Simulation summary

Crystal & Space group & Case & Functional & Remark & Result \\
\hline
gaseous CHFI2⁻ & - & doublet, anion of: fluorodiiodomethane & ωB97X-D3(BJ) & - & H Hirshfeld spin population 0.03; F Hirshfeld spin population 0.06; least positive Hirshfeld spin population of any iodine atom 0.14; maximum Hirshfeld spin population on a single I atom 0.29 \\
gas-phase reaction Y(NEt2)3 → Y(NEt2)2 + NEt2 & - & - & r2SCAN-D4//PBE0-D3(BJ) & not checked against measurements & bond strength as the dissociation enthalpy at T = 298 K 337.3 kJ mol⁻¹ \\
short-circuited TaN(111)/ZnO(0001)/TaN(111) capacitor with a wurtzite film and Ta-terminated electrodes & - & 8 cation planes thick, rock-salt TaN strained to fit the film, single domain, planes counted from the interface that the polarization points away from & r2SCAN+rVV10 & not checked against measurements; an interface reacted & polar cation–anion offset (out of plane, cation plane no. 7) 0.73 angstrom; polar cation–anion offset (out of plane, cation plane no. 8) -2.05 angstrom \\
Nb$_2$CS$_2$ & R$\bar{3}$m & DFT-r2SCAN optimised crystal structure & HSE06 + Boltzmann transport with a constant relaxation time & the same calculation in r2SCAN missed its lab check on Hall coefficients for a constant mean free path; without dispersion, so weakly bound layers or chains may lie too far apart; the mean Hall coefficient's sign depends on the scattering that is assumed; so anisotropic that a polycrystal's value can lie far from the mean & ordinary low-field Hall coefficient R$_H$ for B ∥ a at 295 K (negative for electrons) 2.25 ×10⁻¹⁰ m³/C; initial slope dρ_H/dB of the ordinary Hall resistivity at 295 K for B ∥ c (negative if electron-like) -2.33 ×10⁻¹⁰ m³/C; direction-averaged ordinary low-field Hall coefficient R$_H$ at 295 K (negative for electrons) 0.722 ×10⁻¹⁰ m³/C \\
bare a-Al$_2$O$_3$ & - & HfCl4 adsorbed, in-plane cell area 1.11 nm² & r2SCAN+rVV10 & one patch of a glass that a learned potential made & adsorption-induced change in cell dipole moment, positive with the positive end outward -0.34 e Å; zero-point correction to the adsorption energy, ΔE$_{ZPE}$ 0.03 eV; entropy of adsorption in the harmonic approximation at 250 °C and 1 bar -188 J/(mol K) \\
non-crystalline SiCN hydrogenated to 39 at.% H (cell formula Si$_{36}$N$_{22}$C$_{28}$H$_{54}$) & - & reaction Si-N + HF → Si-F + H-N of one molecule with one Si-N bond, at one 1.72 Å bond picked as typical, with the attacked Si bonded to 3 N and 1 C, and the leaving N to 1 H and 2 Si at angles of 118° and 128° to the bond, in the product & r2SCAN+rVV10 & the glass is a bond-switching model & net Bader charge of the silicon atom under attack 3.09 e; net atomic charge of the leaving N from Bader analysis -1.59 e; Bader charge on the F atom of the molecule -0.89 e; AIM charge on the hydrogen atom being transferred 0.41 e \\
α-cristobalite SiO$_2$(101) slab with single (Q3) silanols at a coverage of 4.9 nm⁻² & - & Cl atom (in C2H5Cl3Mo; bonded to Mo; one of 2 alike) of the adsorbed product of the step O-MoCl4* + BEt3 → O-MoEtCl3* + BEt2Cl (earlier: MoCl5 binds at O-H and loses Cl as HCl), adsorbed at an areal density of 0.61/nm² & PBEsol ΔSCF on r2SCAN+rVV10 geometries & not checked against measurements; the product may have lower forms & Cl 2p3/2 core-level shift with respect to H-bound Cl in gaseous HCl -2.59 eV \\
wurtzite GaN (10$\bar{1}$0) slab model (space group P63mc, 6 cation layers, no substrate) & - & 2×1 slab, coverage of 3 H$_2$O per 33 Å² on each face & LDA on r2SCAN+rVV10 geometries & the same calculation in r2SCAN+rVV10 missed its lab check & surface formation energy (mean of both faces, relative to the crystal and free H2O at 0 K) -1.2 J m⁻²; average adsorption energy E$_{ads}$ per H$_2$O molecule, referenced to the clean slab (negative if favourable) -2.113 eV \\
gas-phase formation of Rh(CH$_2$CHCH$_2$)$_2$(SiCl$_3$) and CH$_3$CHCH$_2$ from Rh(CH$_2$CHCH$_2$)$_3$ and SiHCl$_3$ by silylation & - & - & r2SCAN-D4//ωB97X-D3(BJ) & not checked against measurements & enthalpy of activation at 298 K (singlet pathway, from separated reactants) 24.6 kJ mol⁻¹ \\
N-for-O substitution in the TiN(001)/a-Al$_2$O$_3$/TiN(001) stack & - & 2.1 angstrom from the electrode's outer atomic plane at interface no. 1, bonding partners 3 Al and 1 Ti, 8.6×10¹³ per square centimetre & HSE06 hybrid DFT & one site in one model; includes a wider rearrangement of the stack; not checked against measurements & ΔE$_f$ at the gate-electrode Fermi level, N$_2$ and O$_2$ molecules as references 2.72 eV \\
ion-pair production in the gas phase (e + W(CO)$_2$(NO) → W(CO)$_2$⁺ + NO⁻ + e) & - & - & B2GP-PLYP-D3(BJ)//ωB97X-D3(BJ) & not checked against measurements; spin-contaminated; a ground state's spin is unsure & reaction threshold energy from thermochemistry at 0 K 10.90 eV \\
surface obtained by adsorbing 2.5 HBr per nm² on bare a-HfO$_2$ & - & removal of one surface atom as H2O(g), 1.20 nm² slab cell & rev-vdW-DF2//r2SCAN+rVV10 & not checked against measurements; a rebuilt layer, which a real surface needn't reach; an upper bound; one patch of a glass that a learned potential made & E$_{removal}$ (easiest site found, any ligands from the surface) 1.37 eV \\
gaseous SnEt3Cl⁻ & - & doublet, anion of: chlorotriethyltin & ωB97X-D3(BJ) & - & Hirshfeld partial charge on tin 0.27 e; least positive Hirshfeld charge on one ethyl ligand -0.27 e; most positive Hirshfeld charge on one ethyl ligand -0.24 e; Hirshfeld partial charge on chlorine -0.50 e; Sn Hirshfeld spin population 0.56; lowest Hirshfeld spin population on one ethyl ligand 0.04 \\
substitutional nitrogen impurity (N_O) in amorphous InGaZnO$_4$ prepared by melt quenching at 270 K/ps & - & O site with bonds of 1.87 Å to Ga, 2.03 and 2.05 Å to Zn and 2.26 Å to In before substitution & r2SCAN meta-GGA & a learned potential made the glass; not checked against measurements, and a related check on crystals missed; a single hole may be bound too weakly; one site in one model & defect correlation energy U_eff -0.55 eV \\
interstitial H near the orthorhombic Hf$_{0.5}$Zr$_{0.5}$O$_2$(100)/amorphous SiO$_2$ interface & - & d = 2.7 Å from interface 2 into a-SiO$_2$, bonding: 1 O (q = +1), 1 Si + 1 Zr (q = -1) & TASK & one site in one model; its depth differs with its charge; the same calculation in HSE06 missed its lab check & effective U for charge state 0 -4.08 eV \\
IrSi & Pnma & freestanding (100) thin film (t = 0.55 nm), 6 atomic layers thick, Si surface and Ir subsurface layers on each side, 1.00 Å apart before relaxation & RPBE on rescaled r2SCAN geometries & not checked against measurements & per-atom excess energy E$_{exc}$ vs. bulk (0 K) 0.740 eV per atom; energy relative to bulk, normalised to the nominal surface area (T = 0 K) 2.28 J m⁻² \\